Computed values

When the reaction O-H* + InMe3 → O-InMe2* + CH4 (InMe3 = trimethylindium) at a full inhibitor layer of aniline (bound by aniline + OH* → C6H6N* + H2O; 4.2 per nm²), less one molecule per cell, on amorphous HfO2 with 6.7 OH per nm² (1.19 nm² cell, gas at 10 Pa) is calculated with transition-state theory on HSE06-D3(BJ)//r2SCAN+rVV10 (remark: not checked against measurements; one patch of a glass that a learned potential made; with estimated vibrations), the log10 of the net rate per site in s⁻¹, ignoring competing reactions (150 °C) is 1.7, the log10 of the net rate per site in s⁻¹, ignoring competing reactions (250 °C) is 0.8 and the log10 of the net rate per site in s⁻¹, ignoring competing reactions (350 °C) is 0.3.